BaCoF6 (R-3m), (11-20) surface, 3.6 Å film by r²SCAN+SOC -> electron affinity 7.67 eV
PbF3(001) (Fm-3m, no. 225), 4.5 Å thick by DFT-PBEsol -> electron affinity 5.48 eV
BeTl2GeTe4(001) (I-42m, no. 121), 13.1 Å thick by DFT-HSE06 -> electron affinity 4.29 eV
GaAlBi2(110) (I-42d, no. 122), 9.0 Å thick by DFT (LDA) -> electron affinity 3.81 eV